InGa3As4 (Amm2), neutral In vacancy, 32-atom cell, from the pure elements by PBE+D3(BJ) (remark: doubtful: it includes the strain energy of another functional's geometry) → formation energy 2.64 eV
Pt2 S4 Se2 Zr1, sheet by MS2 → electron effective mass 0.86 m_0
Cr3Si-type triniobium aluminide, W_Nb, 1 of 24 replaced by LAK → DOS within ~0.4 eV of EF 1.121 states/eV per atom
Ag3 Cd1 (Pm-3m) by SCAN (remark: doubtful: it includes the strain energy of another functional's geometry) → ΔE_mix vs. Fm-3m Cd and Fm-3m Ag -56.51 meV/atom